Computed values

Formula; Symmetry; System; Theory; Remark; Formation energy [eV/atom]
MoRuCoPtSi8; P2/m; -; PBE; -; -0.2
NbW; Cmme; -; SevenNet-l3i5 (machine-learned potential); -; -0.1
GeSiO4; Pmmm; -; LAK; doubtful: it includes the strain energy of another functional's geometry; -2.3
WMoSe4; Pmma; freestanding sheet, 1L; MACE-MPA-0+D3(BJ) (machine-learned potential); -; -0.6
α-GeSe; Pnma; freestanding sheet, 1L; LDA; doubtful: it includes the strain energy of another functional's geometry; -0.1
WHf2MoSe8; Pmm2; -; SCAN; doubtful: it includes the strain energy of another functional's geometry; -0.8
LaScH4; R-3m; -; PET-OMat-S (machine-learned potential); -; -0.6
Ta3NbSe16I2; F222; -; PBEsol; -; -0.6